Crystal & Space group & Theory & Formation energy [eV per atom] \\
\hline
Ti$_3$HfSi$_4$ & Pmm2 & PET-MAD-S 1.6 (machine-learned potential) & -0.50 \\